Calculated properties

Crystal; Space group; Case; Method; Remark; Result
VCo7; P-6m2; -; r²SCAN; -; "G 97.1 GPa; elastic modulus 252 GPa; universal anisotropy index (5G_V/G_R + K_V/K_R − 6) 0.21"
NiCrSe4; C2/m; -; r²SCAN + spin-orbit coupling; -; "magnetocrystalline anisotropy constant 0.93 MJ/m³; E_MCA 0.68 meV per magnetic atom"
Ba2Sr4Ca3; C2/m; -; r²SCAN; -; "worst-axis ρ_0λ 447 ×10⁻¹⁶ Ω m²; degree of spin polarization of the current -59 %"
AuScTe2; P-421m; 197Au Mössbauer spectrum; r²SCAN+rVV10; -; "quadrupole splitting ΔE_Q of Au 0.71 mm/s; electric field gradient V_zz at Au 6.72 ×10²¹ V/m²; η_Q(Au) 0.00"
HgSbF6; P4_2/mcm; -; r²SCAN shifted to the HSE06 gap; -; 589 nm refractive index 0.70
BiRu2O6; P-31m; -; r²SCAN + spin-orbit coupling; -; "orbital moment of Ru for c-axis magnetisation -0.009 μ_B; orbital moment of O for c-axis magnetisation 0.008 μ_B; μ_orb of Ru (spins ∥ [1 −1 0]) 0.003 μ_B"
Ti5NbC3; C2/m; -; r²SCAN; -; "CIELAB a* -1; metric chroma C*_ab 1"
PdAuSe2; R-3m; -; r²SCAN; -; "electric field gradient V_zz at Au -36.0 ×10²¹ V/m²; η_Q(Au) 0.00; magnitude of the Au quadrupole coupling constant 476 MHz; highest nuclear quadrupole resonance frequency of gold 238 MHz"
1L MoS2/Ti0.7Sc0.3O1.59N0.18 interface; -; -; r²SCAN with hybrid band edges; "a learned potential made the glass; this method failed its lab check"; "ΔE_c (insulator relative to the semiconductor) 1.094 eV; ΔE_v (semiconductor relative to the insulator) 0.978 eV"
Ta3Ru5B2; P4/mbm; free holes; HSE06 + spin-orbit coupling; -; thermoelectric power (TEP) at 300 K with doping of 1e+21 per cubic centimetre -8 μV K⁻¹
NaZn4As3; R-3m; -; HSE06 + spin-orbit coupling; -; "σ_aa/τ at zero doping and T = 300 K 9.3e-06 ×10¹⁸ per Ω m s; undoped conductivity σ along lattice vector c divided by scattering time τ at 300 K 3.2e-06 ×10¹⁸ per Ω m s"
MnPt6Zn; P4/mmm; -; r²SCAN + spin-orbit coupling; -; "orbital moment of Mn for c-axis magnetisation 0.024 μ_B; orbital moment per Mn atom (M ∥ a) 0.030 μ_B"
Mo4Mn3; P6/mmm; -; r²SCAN + spin-orbit coupling; -; "orbital moment of Mn for c-axis magnetisation 0.012 μ_B; orbital moment per Mn atom (M ∥ a) 0.014 μ_B"
AgMnIrCl6; P-31c; -; r²SCAN+U; -; "electric field gradient V_zz at Ir -0.35 ×10²¹ V/m²; η_Q(Ir) 0.00; magnitude of the Ir quadrupole coupling constant 6.88 MHz; highest nuclear quadrupole resonance frequency of iridium 3.44 MHz"
ScNiSi3; Cmmm; -; r²SCAN + spin-orbit coupling; The undoped crystal's own electrons and holes change the coefficient by 10 μV/K or more up to 10²¹ per cm³ at 300 K, up to 10²¹ at 600 K and up to 10²¹ at 900 K, and the second set's often at heavier doping and lower temperature too. Those values hang on the overlap, and on giving electrons and holes the same relaxation time; "intrinsic Seebeck coefficient along the c axis at 300 K 1 μV K⁻¹; intrinsic Seebeck coefficient along the c axis at 600 K 4 μV K⁻¹"
MnIrO4; Cmmm; -; r²SCAN+U; -; "electric field gradient V_zz at Mn 2.40 ×10²¹ V/m²; η_Q(Mn) 0.93; magnitude of the Mn quadrupole coupling constant 19.1 MHz; highest nuclear quadrupole resonance frequency of manganese 5.11 MHz; electric field gradient V_zz at Ir 20.2 ×10²¹ V/m²; η_Q(Ir) 0.58"